{"compound": "low-density non-crystalline InGaZnO4 (mass density 4.75 g/cm³)", "system": "O atom (neighbours Ga at 1.87 Å (which has 4 O), In at 2.15 Å (5 O), In at 2.26 Å (5 O), In at 2.27 Å (5 O); 2.49 Å from the defect) at interstitial H (charge -1; as H on metal; nearest metals In at 1.9 Å, In at 2.1 Å, In at 2.8 Å, In at 2.8 Å and Zn at 2.9 Å)", "method": "r²SCAN", "remark": "not checked against measurements; a learned potential made the glass; the structure isn't a minimum in HSE06; usually not the lowest form at this charge; without the cell's charged background, about 0.2 eV higher per unit of positive charge; with the core hole its sign may differ", "initial-state ΔBE(O 1s) vs. the O mean in the defect-free film [eV]": 0.23, "O 1s binding energy shift without final-state effects, relative to the same atom in the absence of the defect [eV]": -0.73}
{"compound": "amorphous In-Ga oxide (In:Ga = 3:1)", "system": "O atom (bonded to 4 In; 2.85 Å from the defect) at an O vacancy (charge +2; the missing O was bonded to 4 In; nearest metals In at 2.3 Å, In at 2.3 Å, In at 2.5 Å, In at 3.0 Å and In at 3.2 Å)", "method": "r²SCAN", "remark": "not checked against measurements; a learned potential made the glass; includes a lasting rearrangement of the glass; without the cell's charged background, about 0.2 eV higher per unit of positive charge; with the core hole its sign may differ", "initial-state ΔBE(O 1s) vs. the O mean in the defect-free film [eV]": 0.46, "O 1s binding energy shift without final-state effects, relative to the same atom in the absence of the defect [eV]": 0.58}
{"compound": "amorphous In-Zn-O with In:Zn = 1:3", "system": "O atom (bonded to 2 In and 1 Zn; to 2 In and 2 Zn without the defect; 1.49 Å from the defect) at interstitial H (charge -1; as a hydroxyl; nearest metals Zn at 2.2 Å, Zn at 2.3 Å, Zn at 2.4 Å, Zn at 2.6 Å and In at 2.8 Å)", "method": "r²SCAN", "remark": "not checked against measurements; a learned potential made the glass; it may ionize in a larger cell; metals trap two of the electrons, and in HSE06 such forms are almost never as stable as charge +1; without the cell's charged background, about 0.2 eV higher per unit of positive charge; with the core hole its sign may differ", "initial-state ΔBE(O 1s) vs. the O mean in the defect-free film [eV]": -0.13, "O 1s binding energy shift without final-state effects, relative to the same atom in the absence of the defect [eV]": -0.18}
{"compound": "amorphous In-Ga-Zn oxide (In:Ga:Zn = 1:3:2)", "system": "O atom (bonded to 1 In and 2 Zn; 2.91 Å from the defect) at interstitial H (charge -1; as H on metal; nearest metals Zn at 1.7 Å, Zn at 2.1 Å, Ga at 2.5 Å, In at 3.2 Å and Zn at 3.4 Å)", "method": "r²SCAN", "remark": "not checked against measurements; a learned potential made the glass; usually not the lowest form at this charge; without the cell's charged background, about 0.2 eV higher per unit of positive charge; with the core hole its sign may differ", "initial-state ΔBE(O 1s) vs. the O mean in the defect-free film [eV]": -0.60, "O 1s binding energy shift without final-state effects, relative to the same atom in the absence of the defect [eV]": -0.23}
{"compound": "amorphous In-Ga-Zn oxide (In:Ga:Zn = 10:1:1)", "system": "O atom (bonded to 3 In and 1 Zn; 3.16 Å from the defect) at an O vacancy (charge +2; the missing O was bonded to 3 In; nearest metals In at 2.1 Å, In at 2.3 Å, In at 2.5 Å, In at 2.9 Å and In at 3.4 Å)", "method": "r²SCAN", "remark": "not checked against measurements; a learned potential made the glass; without the cell's charged background, about 0.2 eV higher per unit of positive charge; with the core hole its sign may differ", "initial-state ΔBE(O 1s) vs. the O mean in the defect-free film [eV]": 0.03, "O 1s binding energy shift without final-state effects, relative to the same atom in the absence of the defect [eV]": -0.08}
{"compound": "amorphous multicomponent oxide with In, Ga and Zn cations in a mole ratio of 3:2:1", "system": "O atom (bonded to 2 In and 1 Ga; to 2 In, 1 Ga and 1 Zn without the defect; 2.56 Å from the defect) at interstitial H (charge -1; as H on metal; nearest metals Ga at 1.8 Å, In at 2.0 Å, Zn at 2.4 Å, In at 2.5 Å and Ga at 2.8 Å)", "method": "r²SCAN", "remark": "not checked against measurements; a learned potential made the glass; usually not the lowest form at this charge; includes a lasting rearrangement of the glass; without the cell's charged background, about 0.2 eV higher per unit of positive charge; with the core hole its sign may differ", "initial-state ΔBE(O 1s) vs. the O mean in the defect-free film [eV]": -0.27, "O 1s binding energy shift without final-state effects, relative to the same atom in the absence of the defect [eV]": 0.11}
{"compound": "amorphous In-Ga-Zn oxide (In:Ga:Zn = 1:3:6)", "system": "O atom (neighbours Ga at 1.76 Å (which has 3 O), In at 2.08 Å (5 O), Zn at 2.11 Å (4 O); 3.23 Å from the defect) at an O vacancy (charge +2; the missing O was bonded to 2 Ga and 2 Zn; nearest metals Zn at 2.4 Å, Ga at 2.4 Å, Zn at 2.5 Å, Ga at 3.0 Å and Zn at 3.1 Å)", "method": "r²SCAN", "remark": "not checked against measurements; a learned potential made the glass; without the cell's charged background, about 0.2 eV higher per unit of positive charge; with the core hole its sign may differ", "initial-state ΔBE(O 1s) vs. the O mean in the defect-free film [eV]": 0.41, "O 1s binding energy shift without final-state effects, relative to the same atom in the absence of the defect [eV]": 0.62}
{"compound": "amorphous multicomponent oxide with In, Ga and Zn cations in a mole ratio of 5:1:3", "system": "O atom (bonded to 3 In and 1 Zn; 3.12 Å from the defect) (the higher in shift of 2 such) at an O vacancy holding one H (charge +1; as H on metal; the missing O was bonded to 3 In and 1 Zn; nearest metals In at 2.0 Å, In at 2.4 Å, In at 2.5 Å, Zn at 2.9 Å and In at 3.4 Å)", "method": "r²SCAN", "remark": "not checked against measurements; a learned potential made the glass; the structure isn't a minimum in HSE06; without the cell's charged background, about 0.2 eV higher per unit of positive charge; with the core hole its sign may differ", "initial-state ΔBE(O 1s) vs. the O mean in the defect-free film [eV]": 0.18, "O 1s binding energy shift without final-state effects, relative to the same atom in the absence of the defect [eV]": -0.02}
{"compound": "amorphous In-Ga oxide (In:Ga = 1:5)", "system": "O atom (bonded to 1 In and 2 Ga; 3.43 Å from the defect) at interstitial H (charge -1; as a hydroxyl; nearest metals Ga at 2.4 Å, Ga at 2.4 Å, In at 2.5 Å, In at 2.6 Å and Ga at 3.0 Å)", "method": "r²SCAN", "remark": "not checked against measurements; a learned potential made the glass; metals trap two of the electrons, and in HSE06 such forms are almost never as stable as charge +1; without the cell's charged background, about 0.2 eV higher per unit of positive charge; with the core hole its sign may differ", "initial-state ΔBE(O 1s) vs. the O mean in the defect-free film [eV]": -0.18, "O 1s binding energy shift without final-state effects, relative to the same atom in the absence of the defect [eV]": -0.27}
{"compound": "Ga2O3 in the amorphous phase", "system": "O atom (bonded to 3 Ga; 3.51 Å from the defect) at an O vacancy holding two H (charge 0; as two H on metals; the missing O was bonded to 4 Ga; nearest metals Ga at 1.8 Å, Ga at 2.1 Å, Ga at 2.2 Å, Ga at 2.3 Å and Ga at 3.2 Å)", "method": "r²SCAN", "remark": "not checked against measurements; a learned potential made the glass; with the core hole its sign may differ", "initial-state ΔBE(O 1s) vs. the O mean in the defect-free film [eV]": 0.28, "O 1s binding energy shift without final-state effects, relative to the same atom in the absence of the defect [eV]": 0.08}
{"compound": "amorphous In-Ga-Zn oxide (In:Ga:Zn = 3:1:1)", "system": "O atom (bonded to 2 In and 1 Ga; 2.29 Å from the defect) at an O vacancy holding two H (charge +2; as one H on metal and a hydroxyl; the missing O was bonded to 2 In and 2 Zn; nearest metals In at 2.0 Å, Zn at 2.2 Å, In at 2.4 Å, Zn at 2.7 Å and Zn at 3.1 Å)", "method": "r²SCAN", "remark": "not checked against measurements; a learned potential made the glass; without the cell's charged background, about 0.2 eV higher per unit of positive charge; with the core hole its sign may differ", "initial-state ΔBE(O 1s) vs. the O mean in the defect-free film [eV]": 0.04, "O 1s binding energy shift without final-state effects, relative to the same atom in the absence of the defect [eV]": 0.07}
{"compound": "amorphous multicomponent oxide with In, Ga and Zn cations in a mole ratio of 4:2:3", "system": "O atom (bonded to 2 In and 1 Ga; 3.18 Å from the defect) at an O vacancy holding one H (charge -1; as H on metal; the missing O was bonded to 3 In and 1 Zn; nearest metals In at 1.9 Å, In at 2.2 Å, In at 2.2 Å, In at 2.4 Å and Zn at 2.9 Å)", "method": "r²SCAN", "remark": "not checked against measurements; a learned potential made the glass; it may ionize in a larger cell; metals trap two of the electrons, and in HSE06 such forms are almost never as stable as charge +1; without the cell's charged background, about 0.2 eV higher per unit of positive charge; with the core hole its sign may differ", "initial-state ΔBE(O 1s) vs. the O mean in the defect-free film [eV]": -0.76, "O 1s binding energy shift without final-state effects, relative to the same atom in the absence of the defect [eV]": -0.47}
{"compound": "amorphous multicomponent oxide with In, Ga and Zn cations in a mole ratio of 1:2:1", "system": "O atom (bonded to 3 Ga; 2.59 Å from the defect) at an O vacancy (charge 0; the missing O was bonded to 3 Ga; nearest metals Ga at 1.6 Å, Ga at 1.6 Å, Ga at 2.4 Å, Ga at 3.2 Å and Zn at 3.4 Å)", "method": "r²SCAN", "remark": "not checked against measurements; a learned potential made the glass; with the core hole its sign may differ", "initial-state ΔBE(O 1s) vs. the O mean in the defect-free film [eV]": 0.44, "O 1s binding energy shift without final-state effects, relative to the same atom in the absence of the defect [eV]": -0.19}
{"compound": "In2O3 in the amorphous phase", "system": "O atom (bonded to 4 In; 3.45 Å from the defect) at an O vacancy (charge 0; the missing O was bonded to 3 In; nearest metals In at 1.8 Å, In at 1.8 Å, In at 2.5 Å, In at 3.4 Å and In at 3.7 Å)", "method": "r²SCAN", "remark": "not checked against measurements; a learned potential made the glass; with the core hole its sign may differ", "initial-state ΔBE(O 1s) vs. the O mean in the defect-free film [eV]": 0.49, "O 1s binding energy shift without final-state effects, relative to the same atom in the absence of the defect [eV]": 0.24}
{"compound": "amorphous In-Ga-Zn oxide (In:Ga:Zn = 1:1:4)", "system": "O atom (bonded to 1 In and 2 Ga; 3.72 Å from the defect) at interstitial H (charge +1; as a hydroxyl; nearest metals Zn at 2.5 Å, In at 2.6 Å, Ga at 2.7 Å, In at 2.8 Å and Zn at 2.9 Å)", "method": "r²SCAN", "remark": "not checked against measurements; a learned potential made the glass; without the cell's charged background, about 0.2 eV higher per unit of positive charge; with the core hole its sign may differ", "initial-state ΔBE(O 1s) vs. the O mean in the defect-free film [eV]": 0.19, "O 1s binding energy shift without final-state effects, relative to the same atom in the absence of the defect [eV]": -0.07}
{"compound": "amorphous Ga-Zn-O with Ga:Zn = 2:1", "system": "O atom (neighbours Ga at 1.85 Å (which has 4 O), Ga at 1.90 Å (3 O), Ga at 1.90 Å (4 O); 2.47 Å from the defect) at an O vacancy holding one H (charge +1; as H on metal; the missing O was bonded to 3 Ga; nearest metals Ga at 1.8 Å, Ga at 2.0 Å, Ga at 2.3 Å, Ga at 3.3 Å and Zn at 3.4 Å)", "method": "r²SCAN", "remark": "not checked against measurements; a learned potential made the glass; without the cell's charged background, about 0.2 eV higher per unit of positive charge; with the core hole its sign may differ", "initial-state ΔBE(O 1s) vs. the O mean in the defect-free film [eV]": 1.12, "O 1s binding energy shift without final-state effects, relative to the same atom in the absence of the defect [eV]": 0.48}